DFT results

* Si vacancy near the SiO2/4H-SiC(1-100) interface, 1.9 Å into the 4H-SiC from interface 1, at a site bonded to 4 C: r²SCAN (remark: one site in one model; a metastable level in HSE06; the defect moves or rebonds away from this site; a broken-symmetry spin state; the same calculation in HSE06 missed its lab check) ε(0/-1) − E_VBM, 4H-SiC 1.79 eV